Calculated properties

Crystal & Symmetry & Theory & Calculated minimum direct energy gap [eV] \\
\hline
Ge3Hf3N8 & Pm & PBE0@PBE & 3.289 \\